Simulation summary

r2SCAN+rVV10 gives a free-standing (101) film of 4 cation layers cut from polar orthorhombic (Pca21) Hf0.5Zr0.5O2 (polar axis c, Hf and Zr in alternate planes, with 1 × (OH⁻ added on the positive face and H⁺ added on the negative face) per 37 Å² cell) (remark: not checked against measurements) a mean d(M–O_2c) at the P⁻ surface of 1.98 Å, a mean QTAIM charge of O coordinated by 2 cations at the negative-polarization surface of -1.25 e, a mean d(M–O_3c) at the P⁻ surface of 2.14 Å, a mean QTAIM charge of O coordinated by 3 cations at the negative-polarization surface of -1.32 e, a mean bond distance to the cations for 2-coordinate OH on the negatively polarised face of 2.22 Å and a ⟨q$_{Bader}$⟩ for OH coordinated by 2 cations on the negative polar face of -0.71 e.